First-principles data

O-deficient site (V_O) with added H close to the a-HfO2/a-SiO2 interface (depth in a-HfO2 = 2.0 Å, relative to interface 1) was studied in TASK (remark: one site in one model; shallow levels aren't counted; the passivant doesn't stay bonded at the defect; a nearby site is lower; a lower state of another sort isn't counted; includes a wider rearrangement of the stack), where its energetically favored charge state with the Fermi level at the top of the valence band of amorphous HfO2 equals 3 e and its q(EF = E_CBM), a-HfO2 equals -3 e. the first transition state in the aqueous cleavage of the Si-N bond of SiF3-NHSiH3 (a cluster model of silicon nitride) by HF2⁻ (2 further explicit waters, etchant at 1 mol/L, associative path; at this point: Si-F forms and H transfer) was studied in ωB97M-V/SMD//B3LYP-D4, where its Wiberg bond index (WBI) for the Si-N bond to the departing group equals 0.86, its IAO partial charge of the central Si equals 2.05 e, its leaving-nitrogen IAO charge equals -1.21 e and its WBI(Si–F, forming) equals 0.08. Within DD-r²SCAN, a hydrogen interstitial defect in zinc blende cadmium(II) telluride [No. 216] (overall spin moment 1 μB when the defect charge is 0, 0 μB when it is -1) (remark: one charge is never the lowest (negative U); from an extrapolated curve; such values missed their lab check) is found to have an E(q = -1, Req of q = 0) − E(q = -1, Req of q = -1) of 1.69 eV. a free-standing (001) film of 6 cation layers cut from polar orthorhombic (Pca21) ZrO2 (polar axis c, 1×2 cell, with 2 × (OH⁻ added on the positive face and H⁺ added on the negative face), doped with 1 Al for Zr and 1 F for O per 53 Å² cell, dopants in the outermost cation layer at the polarization's negative face) was studied in one-shot HSE06 on r²SCAN+rVV10 orbitals and geometries (remark: not checked against measurements), where its incorporation energy per Al (corundum-type α-Al2O3 and HF → monoclinic ZrO2 and H2O) equals -1.349 eV per Al. Within r2SCAN, Al on Si's site next to interstitial Ni in diamond cubic Si [Fd-3m] (charge -1, Cs symmetry) is found to have an Al–Si separation averaged over 2 neighbours of the defect's aluminum atom (64-site supercell, single-k-point sampling) of 2.391 Å and a net μ_spin of 0 μ_B. An O atom (bonded to 1 In, 1 Ga and 1 Zn; 2.62 Å from the defect) at interstitial H (charge -1; as H on metal; nearest metals Ga at 1.6 Å, Zn at 1.8 Å, Ga at 2.8 Å, Ga at 2.9 Å and Ga at 3.0 Å) in amorphous In-Ga-Zn-O (In:Ga:Zn = 1:4:1) was studied in r2SCAN (remark: such values missed their lab check; a learned potential made the glass; usually not the lowest form at this charge), where its electric quadrupole coupling constant C_Q of the O-17 nucleus equals 5.24 MHz and its asymmetry parameter η of the electric field gradient tensor equals 0.39. Within binary-encounter-Bethe (BEB) theory on G0W0 levels//ωB97X-D3(BJ), gaseous Al(SH)2 (name: bis(sulfanyl)aluminium) (remark: not checked against measurements) is found to have an electron energy E_max at peak ionization cross section of 56 eV. the reaction MoH2Cp2* + O* → MoH2(Cp)* + cyclo[CH(O)CHCHCHCH]* on Mo(110) precovered with 6.8 O per nm² (1.75 nm² surface supercell) was studied in harmonic transition-state theory on rev-vdW-DF2 (remark: this method missed its lab check on clean surfaces' barriers; an adsorbate's ring lies on the surface, and has nearly left its metal; the barrier may be far too high, as the path may not begin at the reactant's lowest pose; the barrier may be too low, as DFT didn't follow the whole path; DFT didn't follow the whole path; may be too fast, as any rise to the separated fragments isn't counted), where its log₁₀(k1/s⁻¹), forward step, per site with θ = 1 for each adsorbed reactant, T = 200 °C equals -5.8, its log₁₀(k1/s⁻¹), forward step, per site with θ = 1 for each adsorbed reactant, T = 300 °C equals -2.6 and its log₁₀(k1/s⁻¹), forward step, per site with θ = 1 for each adsorbed reactant, T = 400 °C equals -0.3. A C atom (bonded to 2 H, N and C; one of 4 alike) of intact adsorbed SiH2(NEt2)2 on hydroxylated monoclinic ZrO2(-111), with 4.5 bridging OH per nm² (coverage 0.75 per nm²) was studied in PBEsol ΔSCF on r²SCAN+rVV10 geometries (remark: its lab check passed, but had no case like this; a bond of the surface opens), where its EB(C 1s) (adsorbate-free surface E_vac = 0, calibrated to one experimental line) equals 289.95 eV. Within rev-vdW-DF2 on r²SCAN+rVV10 geometries, an isolated P atom on free-standing 1L h-BN with a hexagonal six-atom pore whose 6 rim atoms are each bonded to one H (remark: barely checked against measurements; a lower state that displaces an atom of the sheet isn't counted) is found to have an adsorption energy at the most favorable site (isolated-atom reference, positive if exothermic) of 0.61 eV and an energy of the deepest site relative to adsorption on the pristine sheet of -0.45 eV. N on O's site in ZrSiO4 [I41/amd] (net spin 1 μB at charge +2 and 0 μB at charge +1, in a metastable form at charge +2) was studied in r2SCAN (remark: one charge is never the lowest (negative U); the same atoms are lower as another defect; the spin is unsure; this method missed its lab check), where its (+/2+) CTL above the VBM equals 0.22 eV and its (+/2+) CTL below the CBM equals 5.02 eV. Within optB88-vdW on rev-vdW-DF2 geometries, an ordered monolayer of the thiol C12H10S (R-SH → RS* + ½ H2, R = biphenyl-4-yl) on uncoated NiAl(110) substrate (remark: this kind of calculation missed its lab check) is found to have a grafting density σ with the lower energy per molecule (tested at 3.46 and 4.33) of 4.33 molecules/nm².